Calculated properties

An ordered monolayer of the alcohol C12H26O (R-OH → RO* + H*, R = dodecyl, H* on a surface anion) on bare (0001) surface of α-Al$_{2}$O$_{3}$ (2.56 molecules per nm², 1 per cell) was studied in rev-vdW-DF2, where its number of tail bonds in the gauche conformation equals 0 per cell, its average number of bonds to the surface equals 1 per molecule and its bond length between the molecule's anchoring O atom and the substrate Al equals 1.73 Å.
An ordered monolayer of the carboxylic acid C9H18O2 (R-COOH → RCOO* + ½ H2, R = octyl) on adsorbate-free Cu(100) surface (5.26 molecules per nm², 2 per cell) was studied in rev-vdW-DF2, where its number of tail bonds in the gauche conformation equals 0 per cell, its average number of bonds to the surface equals 2 per molecule and its mean bonding distance between oxygen in the molecule and copper in the surface equals 1.96 Å.
An ordered monolayer of the phosphonic acid C10H6F17O3P (R-PO(OH)2 → RPO3* + H2, R = 1H,1H,2H,2H-perfluorodecyl) on bare W(110) (2.36 molecules per nm², 1 per cell) was studied in rev-vdW-DF2, where its number of tail bonds in the gauche conformation equals 0 per cell, its average number of bonds to the surface equals 3 per molecule and its mean bonding distance between oxygen in the molecule and tungsten in the surface equals 2.07 Å.
Within rev-vdW-DF2, an ordered monolayer of the alkyne C14H26 (R-C≡CH → RCC* + ½ H2, R = dodecyl) on adsorbate-free Ru(0001) surface (5.29 molecules per nm², 1 per cell) is found to have a number of tail bonds in the gauche conformation of 0 per cell, an average number of bonds to the surface of 6 per molecule and a mean bonding distance between carbon in the molecule and ruthenium in the surface of 2.15 Å.
Within rev-vdW-DF2, an ordered monolayer of the sulfonic acid C4H10O3S (R-SO3H → RSO3* + H*, R = butyl, H* on a surface anion) on clean monoclinic HfO$_{2}$(001) (3.79 molecules per nm², 1 per cell) is found to have a number of tail bonds in the gauche conformation of 0 per cell, an average number of bonds to the surface of 3 per molecule and a mean bonding distance between oxygen in the molecule and hafnium in the surface of 2.36 Å.
An ordered monolayer of the phosphonic acid C12H27O3P (R-PO(OH)2 → RPO3* + H2, R = dodecyl) on adsorbate-free Mo(110) surface (4.77 molecules per nm², 1 per cell) was studied in rev-vdW-DF2, where its number of tail bonds in the gauche conformation equals 0 per cell, its average number of bonds to the surface equals 3 per molecule and its mean bonding distance between oxygen in the molecule and molybdenum in the surface equals 2.04 Å.